{"formula": "adsorbate-free α-quartz SiO₂(0001) closed by ≡Si-O-Si≡ bridges", "case": "band of the antisymmetric N-C stretch of CH3 bonded to N (mixed with the rock of CH3 bonded to N; one mode per cell) at the reacting site after the step SiMe3(NMe2) → SiMe3* + NMe2*, slab model with a cell area of 1.4 nm²", "xc": "r2SCAN+rVV10", "remark": "the product may have lower forms", "mean length of the stretching bonds [Å]": 1.456, "Cartesian force constant between the bond's two atoms (along the bond) [eV/Å²]": 19.9, "share of the named motion in the band [%]": 58}